{"formula": "amorphous SiO2 with 4.1 OH per nm²", "case": "Si atom (in Cl2HSi; bonded to H and 2 Cl, and to O of the surface) of the adsorbed product of the step O-H* + SiHCl3 → O-SiHCl2* + HCl, coverage 0.69 per nm²", "xc": "r2SCAN on r2SCAN+rVV10 geometries", "remark": "one small patch, and a learned potential made the glass; the surface is metastable, as it has a lower form; the product may have lower forms", "net Bader charge of the silicon atom in the ground state [e]": 2.92, "Bader charge of Si with the core hole (hole charge included) [e]": 2.52, "change in adsorbate Bader electron population from the ground state to the core-hole state (overestimates electron transfer)": 0.23}
{"formula": "Pca2₁ Hf₀.₅Zr₀.₅O₂ with 6.25% Mg on cation sites, compensated by vacancies on 3.12% of O sites", "case": "film orientation (001), +2% biaxial strain, Hf₁₅Zr₁₅Mg₂O₆₂ simulation cell, one quasi-random structure", "xc": "r2SCAN+rVV10", "average Bader charge of Mg [e]": 1.77, "average Bader charge of Hf [e]": 2.73, "average Bader charge of Zr [e]": 2.69, "average Bader charge of O [e]": -1.37}
{"formula": "a Si dangling bond (backed by two Si and one Ge) near the interface of HfO2/SiO2 on Si0.5Ge0.5(001) strained to Si", "case": "0.5 Å into the Si0.5Ge0.5 from interface 1, the upper (001) face of Si0.5Ge0.5 against SiO2, total charge 0, reaction: Si• + H2 → Si-H + H", "xc": "LC-ωPBE", "remark": "one path at one site in one model; the bonds that change differ from those named; the released atom ends up bonded, not free; the same calculation in HSE06 missed its lab check", "forward activation energy [eV]": 1.50, "activation energy of the reverse reaction [eV]": 1.32, "reaction energy ΔEr (EFS − EIS) [eV]": 0.19}
{"formula": "hydroxylated m-HfO₂(1̄11) (2.3 terminal OH and 2.3 μ-OH per nm²)", "case": "band of the Si-O stretch of O bonded to Hf and Si (mixed with the skeletal bend at Si bonded to three C and O; bend of OH bonded to two Hf; one mode per cell) at the reacting site after the step O-H* + SiMe3Cl → O-SiMe3* + HCl, simulation cell of 1.3 nm²", "xc": "DFT-PBEsol", "remark": "such values missed their lab check in r2SCAN+rVV10; the product may have lower forms", "band position (harmonic approximation) [cm^-1]": 925}
{"formula": "ligand dissociation step Al(CH₃CH(CH₂)CH₃)(CH₃)_ads → Al(CH₃)_ads + CH₃CH(CH₂)CH₃_ads on the Al-terminated Al₃Ti(110) slab", "xc": "r2SCAN+rVV10//rev-vdW-DF2", "remark": "this method puts whole depositions too far uphill", "ΔrE for separately adsorbed species [eV]": 0.05}
{"formula": "B substituting for Si at the Σ5 (310)[001] symmetric tilt grain boundary in fluorite CoSi2", "case": "GB solute coverage = 1.12 atoms nm⁻²", "xc": "RPBE", "remark": "not checked against measurements; a lower structure may exist", "segregation energy at the most favourable site relative to the corresponding bulk CoSi₂ site, negative if bound [eV]": -1.59}
{"formula": "the reaction Ir(MeCp)(chd)* → Ir(chd)* + (MeCp)* on Ir(111) precovered with 1.2 (MeCp) per nm²", "case": "1.61 nm² cell, chd: 1,3-cyclohexadiene", "xc": "optB88-vdW//rev-vdW-DF2", "remark": "the same calculation in rev-vdW-DF2 missed its lab check on clean surfaces' barriers; the path may rise further; any barrier to entering the layer is left out; only an estimate, as no saddle converged", "transition-state level on the energy profile, with the gas-phase reactant as zero [eV]": 0.02}
{"formula": "aqueous cleavage of the Si-Si bond of Si(OSiH3)3-SiH3 (a cluster model of silicon under its native oxide) by water", "case": "associative reaction in pure water with 3 more waters included explicitly", "xc": "PBE0-D3(BJ)/SMD//B3LYP-D4", "remark": "this method missed its lab check; in ωB97M-V/SMD it lies below a neighboring minimum, so is no barrier from that side", "Gibbs free energy of the fourth transition state (2 H transfers) relative to the separated reactants at 25 °C [kJ mol⁻¹]": 74.4}
{"formula": "F_i in a-InGaZnO₄", "case": "site occupied as fluoride at defect charge -1, Zn cations 1.99, 2.08 and 2.44 Å from F, electron chemical potential at the CBM, ½F₂ reference state", "xc": "DFT-r2SCAN", "remark": "a learned potential made the glass; not checked against measurements; one site in one model", "E_form, charge state -1 [eV]": -2.95}
{"formula": "gas-phase reaction Al(OiPr)3 → Al(OH)(OiPr)2 + propene", "xc": "ωB97M-V//PBE0-D3(BJ)", "remark": "not checked against measurements", "reaction enthalpy at 298 K [kJ mol⁻¹]": 58.9, "ΔG (298 K, 1 bar) [kJ mol⁻¹]": 1, "ΔG (500 K, 1 bar) [kJ mol⁻¹]": -41, "ΔG (700 K, 1 bar) [kJ mol⁻¹]": -83}
{"formula": "gas-phase dissociative ionization e⁻ + HfMe(NMe2)2 → Hf(NMe2)2 + CH3⁺ + 2 e⁻", "xc": "r2SCAN-D4//ωB97X-D3(BJ)", "remark": "not checked against measurements", "0 K thermochemical limit for the reaction [eV]": 13.33}
{"formula": "O-doped wurtzite Ga₀.₇₅Sc₀.₂₅N with O on 12.5% of anion sites and charge-compensating vacancies on 4.17% of cation sites", "case": "zero pressure, single Ga₃₄Sc₁₂N₄₂O₆ SQS realization, uniform (no nucleation or domain walls) switching through the layered hexagonal structure", "xc": "DFT-PBEsol", "remark": "the same calculation in r2SCAN+rVV10 missed its lab check; real films switch at far lower fields", "intrinsic coercive field from the maximum slope of the switching path, forward [MV/cm]": 24.4, "intrinsic coercive field for backward switching, from the steepest slope of the energy path [MV/cm]": 24.0}
{"formula": "Si(100)-(2×1), with one F on each dimer atom", "case": "etch step (*Si)2(*SiF)SiF + NH3(g) → (*Si)2(*SiF)Si(NH2) + HF(g) (NH3 replacing F), 1.18 nm² cell", "xc": "r2SCAN+rVV10", "remark": "its k-points omit Γ, so the gap may be too wide", "HOMO level of the slab before the etch step (E_vac = 0) [eV]": -6.77, "slab LUMO energy vs. vacuum before the reaction step [eV]": -5.34, "highest occupied energy level of the slab relative to vacuum after the reaction step and removal of any gaseous product [eV]": -6.22, "slab LUMO energy vs. vacuum after reaction, with any gas-phase product removed [eV]": -4.79}
{"formula": "Cu2O", "sg": "Pn-3m", "case": "interstitial Zn, with the pure elements as reservoirs", "xc": "rev-vdW-DF2 with HSE06 band edges", "remark": "a lower state may be missing; not checked against measurements", "formation energy with the Fermi level at midgap [eV]": 1.81, "defect charge state q (EF at midgap) [e]": 0.00}
{"formula": "O in place of one Al atom 2.2 Å below the Al/Ir-terminated IrAl(110) surface", "case": "O relaxes off the site", "xc": "BEEF-vdW on rescaled rev-vdW-DF2 geometries", "remark": "the same calculation in rev-vdW-DF2 missed its lab check on pure metals; metastable, as the impurity lies over 1 eV lower away from the site", "ΔE for host + H₂O(g) → host with O replacing one Al + H₂(g) + Al(s) [eV]": 6.14}
{"formula": "reaction GaH(OH)₂(g) + e⁻ → Ga(OH)₂⁺(g) + H⁻(g) + e⁻", "xc": "B2GP-PLYP-D3(BJ)//ωB97X-D3(BJ)", "remark": "not checked against measurements", "0 K thermochemical limit for the reaction [eV]": 10.55}
{"formula": "pair of neutral K and Mo atoms in vacuum", "case": "lowest electronic state found, relative to the separated-atom limit", "xc": "scalar-relativistic MP2", "remark": "not checked against measurements", "two-body interaction energy at 0.8 Å separation [eV]": 315.0, "two-body interaction energy at 0.9 Å separation [eV]": 194.1, "two-body interaction energy at 1 Å separation [eV]": 124.3, "two-body interaction energy at 1.1 Å separation [eV]": 81.99, "two-body interaction energy at 1.2 Å separation [eV]": 54.70, "two-body interaction energy at 1.3 Å separation [eV]": 37.02}
{"formula": "2H-tungsten diselenide", "sg": "P6₃/mmc, No. 194", "case": "interstitial Ar atom (Arᵢ), chemical potentials referenced to the elemental phases", "xc": "r2SCAN+rVV10 with HSE06 band edges", "remark": "a lower state may be missing; not converged with the cell's size; not checked against measurements", "formation energy with the Fermi level at midgap [eV]": 3.60, "defect charge state q (EF at midgap) [e]": 0.00}
{"formula": "La-doped wurtzite Al₀.₆₇Sc₀.₃₃N with La on 16.7% of cation sites", "case": "film orientation (0001), -2% biaxial strain, Al₂₄Sc₁₆La₈N₄₈ simulation cell, one quasi-random structure", "xc": "DFT-PBEsol", "remark": "the same calculation in HSE06 missed its lab check", "computed E_gap (counting any defect levels) [eV]": 2.13}
{"formula": "scission of surface-bound CHCO into surface-bound CH and CO on Mo(111)", "xc": "harmonic transition-state theory on RPBE//rev-vdW-DF2", "decadic logarithm of the forward rate coefficient in s⁻¹ at 200 °C": 8.5, "decadic logarithm of the forward rate coefficient in s⁻¹ at 300 °C": 9.3, "decadic logarithm of the forward rate coefficient in s⁻¹ at 400 °C": 9.9, "300 °C reverse rate constant per site at unit coverages, log10(k/s⁻¹)": 9.8}
{"formula": "Si–O cleavage reaction of Si(OH)₃-OH with HF₂⁻ (solvent: water)", "case": "3 additional explicit water molecules, 1 M etchant, associative mechanism", "xc": "ωB97M-V/C-PCM//B3LYP-D4", "remark": "this method missed its lab check", "free energy of activation ΔG_act (25 °C, max. rise from reactants or any prior minimum) [kJ mol⁻¹]": 52.0, "log10 of the pseudo-first-order Eyring rate constant per bond in s⁻¹ at 25 °C and 1 mol/L etchant": 3.7}
{"formula": "zinc-blende SiGe", "sg": "F-43m", "case": "interstitial Si, an ordered alloy, charge -1, spin 1/2, about C1 symmetry, nucleus: Si with 4 Ge at 2.38 to 2.40 Å, 5.17 Å from the atom with the most spin, the lower in isotropic coupling's size of 2 such", "xc": "DFT-HSE06", "remark": "the state is in doubt; probably depends on the cell's size; the isotropic part lacks core polarization", "smallest-magnitude principal value of the ²⁹Si hyperfine tensor [MHz]": -40.7, "²⁹Si principal hyperfine coupling constant (intermediate in magnitude) [MHz]": -41.0, "silicon-29 hyperfine interaction along the principal axis of strongest coupling [MHz]": -42.5}
{"formula": "Rh(111): cyclo[CH₂CH₂CHCHCH₂CHCHCH]* → cyclo[CH₂CHCHCHCH₂CHCHCH]* + H*", "xc": "harmonic transition-state theory on RPBE//rev-vdW-DF2", "decadic logarithm of the forward rate coefficient in s⁻¹ at 200 °C": 8.4, "decadic logarithm of the forward rate coefficient in s⁻¹ at 300 °C": 9.2, "decadic logarithm of the forward rate coefficient in s⁻¹ at 400 °C": 9.8, "300 °C reverse rate constant per site at unit coverages, log10(k/s⁻¹)": 6.1}
{"formula": "clean (110)-oriented GaSb surface", "case": "reaction N (adatom) + Sb (top layer) → N (top layer) + Sb (adatom) (an adatom's exchange into the top layer), surface supercell of 1.58 nm²", "xc": "HSE06-D3(BJ)//r2SCAN+rVV10", "remark": "not checked against measurements; other bonds change too", "barrier height [eV]": 0.60, "reverse reaction barrier [eV]": 0.23}